With DFT-HSE06, we obtain for an Ag_Sc center (15-fold site) in Sc5Ge3 (P63/mcm) (substitution level 1/20) a substitutional energy of 1.91 eV.

With SOGGA, we obtain for a neutral Va_Ru center (next to 8 Ru and 4 W) in W2Ru5Ir (I4/mmm) (supercell size: 32 atoms) a DOS near EF (about ±0.4 eV) of 0.821 states/eV per atom.

With DFT-r2SCAN, we obtain for a Se_S center in 2H-NbS2 (P63/mmc) (substitution level 1/16) (remark: doubtful: the cells may differ in a second way, such as a distortion that only some of them made, so their differences needn't come from the stated change) a DOS near EF (about ±0.4 eV) of 0.615 states/eV per atom.

With DFT-PBEsol, we obtain for La2Sc2BiSb (I4mm) a wavenumber of the lowest-lying optical phonon at the Brillouin zone centre (negative if imaginary) of 63.60 cm^-1.